Simulation summary

(010)-oriented monoclinic Sn$_2$GeSeTe$_2$ surface (P2$_1$/m), 4.3 Å thick layer
functional: GGA-PBE
conduction band minimum below the vacuum level: 3.82 eV